First-principles data

Within r2SCAN meta-GGA, Mg$_{\mathrm{Hf}}$ in monoclinic hafnium oxide (defect charge -2, C1 point symmetry) is found to have an average Mg–O bond length over 2 bonds to the defect Mg of 2.045 angstrom and a total spin magnetic moment of 0 Bohr magnetons.